Calculated properties

formula & case & functional & remark & computed E_g(doped) − E_g(undoped), taken between host-like band edges [eV] \\
\hline
hexagonal 2H-WSe2 (P63/mmc) with Se sites 2.08% occupied by Cl (6.7×10²⁰ dopants/cm³) & layered crystal in bulk form, neutral dopant superlattice, r2SCAN+rVV10 cell parameters of the undoped host, SOC excluded & HSE06 on r2SCAN+rVV10 geometries & this method missed its lab check & -0.035 \\
InAs (F-43m) with P on 3.12% of the As sites (5.6×10²⁰ cm⁻³) & periodic array of neutral dopants, at the undoped r2SCAN+rVV10 lattice, no spin-orbit coupling & HSE06 on r2SCAN geometries & this method missed its lab check & 0.010 \\
AlP (F-43m) with S on 6.25% of the P sites (1.5×10²¹ cm⁻³) & periodic array of neutral dopants, at the undoped r2SCAN lattice, no spin-orbit coupling & HSE06 on r2SCAN geometries & this method missed its lab check & 0.004 \\
anatase TiO2 (I41/amd) with H/(H+O) = 1.56% (9.1×10²⁰ cm⁻³) & neutral dopants in a periodic supercell, undoped r2SCAN lattice parameters, without SOC & TASK on r2SCAN geometries & the same calculation in HSE06 missed its lab check & 0.099 \\
HfS2 (P-3m1) with 4.17% V substitution for Hf (6.2×10²⁰ cm⁻³) & layered crystal in bulk form, neutral dopant superlattice, r2SCAN+rVV10 cell parameters of the undoped host, SOC excluded & LAK on r2SCAN+rVV10 geometries & not checked against measurements & -0.020 \\
3C-SiC (F-43m) with Ti on 1.56% of the Si sites (7.6×10²⁰ cm⁻³) & periodic array of neutral dopants, at the undoped r2SCAN lattice, no spin-orbit coupling & HSE06 on r2SCAN geometries & this method missed its lab check & 0.046 \\
BP (F-43m) with C on 3.12% of the P sites (1.3×10²¹ cm⁻³) & periodic array of neutral dopants, at the undoped r2SCAN lattice, no spin-orbit coupling & HSE06 on r2SCAN geometries & this method missed its lab check & -0.046 \\
In2O3 (cubic, Ia-3) with a substitutional Te content of 9.5×10²⁰/cm³ (3.12% of In lattice sites) & ordered array of neutral impurities, 6 nearest-neighbor O, pure host's r2SCAN lattice, local symmetry 3, spin-orbit coupling neglected & r2SCAN & the same calculation in HSE06 missed its lab check; another form is close in energy, and other methods may prefer it & 0.460 \\